Computed values

monoclinic hafnium oxide (P21/c), Nb–H complex (Nb_Hf–H_i), charge +1, spin 1/2, about C1 symmetry, nucleus: Hf with 7 O at 2.04 to 2.24 Å, 3.52 Å from the atom with the most spin by DD-PBE0 on HSE06 geometries (remark: hardly checked against measurements for such a metal; the isotropic part lacks core polarization) -> isotropic ¹⁷⁷Hf hyperfine coupling a 12.2 MHz, axial ¹⁷⁷Hf hyperfine coupling b (A∥ = a + 2b) 0.50 MHz